[PBEsol ΔSCF on r²SCAN+rVV10 geometries] pristine Pd(111), Mo atom (in Cl4Mo; bonded to 4 Cl, and to 4 Pd of the surface) of the adsorbed product of the step MoCl5 → MoCl4* + Cl*, adsorbed at an areal density of 0.95/nm² (remark: not checked against measurements; may be in another magnetic state; the product may have lower forms; less sure for a transition metal in a compound): Mo 3d5/2 core-level shift vs. Mo bonded to 6 C in gaseous molybdenum hexacarbonyl (adsorbate-free surface work function added) = -0.79 eV